First-principles data

Compound, Space group, Method, Theoretical band gap Eg [eV]
CaHgGe, #62, hybrid DFT (HSE06), 0.00